DFT results

Formula & Space group & Method & Calculated smallest valence-to-conduction band separation at the same k-point [eV] & Calculated band gap with SOC [eV] \\
\hline
Y2CSe & R3m & DFT-HSE06 & 1.09 & 0.89 \\
C11H9BrN2O2 & P-1 & DFT-HSE06 & 3.91 & 3.91 \\
C10H10Cl4N4Zn & C2/c & DFT-HSE06 & 4.69 & 4.69 \\
Nb3O14PSr4 & P1 & DFT-HSE06 & 4.23 & 3.56 \\